First-principles data

## hexagonal Ca2ZnSiTe (P6_3/mmc), temperature: 300, mass of: Zn, mass: 24.3
Boltzmann equation in r²SCAN, with Zn's mass set to 24.3 results
remark: without scattering by electrons
orientation-averaged phonon thermal conductivity at 300 K from the Boltzmann transport equation using r²SCAN and a modified mass for one element: 4.69 W/mK
maximum directional κL at 300 K from the r2SCAN phonon Boltzmann transport equation with one element's mass modified: 5.28 W/mK
smallest principal component of the lattice thermal conductivity tensor at 300 K from the Boltzmann transport equation with r²SCAN and a modified mass for one element: 3.49 W/mK
κ_lat anisotropy ratio (max/min) at 300 K from the r2SCAN phonon BTE with mass substitution on a single element: 1.51
isotopically pure average lattice thermal conductivity at 300 K (r2SCAN, BTE, one element's mass changed): 4.86 W/mK
BTE-calculated LTC along the a axis at 300 K using r2SCAN with one element assigned a different mass: 5.28 W/mK

## gamma-manganese(II) selenide
Boltzmann equation in r²SCAN results
fractional contribution of intermode tunnelling to κph at T = 300 K from the phonon Boltzmann equation in r2SCAN: 0.67 %
mode-averaged phonon linewidth normalized by frequency at 300 K with the r2SCAN meta-GGA: 1.6 %